Simulation summary

According to r2SCAN, Am6VO12 (#148) has a net spin moment of 1.8 μ_B/atom.